Computed values

Formula & System & Theory & Ground-state Bader charge of Cu [e] & Bader charge of Cu with the core hole (hole charge included) [e] \\
\hline
clean Cu(111) & surface Cu atom (bonded to 9 Cu, and to Zr of the adsorbate; 0.3 Å below the adsorbate-free surface's top heavy atom) beside intact adsorbed ZrBr4, coverage 1.14 per nm² & r²SCAN on r²SCAN+rVV10 geometries & -0.39 & 0.06 \\